Calculated properties

[r²SCAN+rVV10] In₂Te₃ (R3m, #160): total magnetic moment per atom = 0.00 μB per atom
[DFT-HSE06] BaAuTeF (P4/nmm): computed band gap Eg = 1.46 eV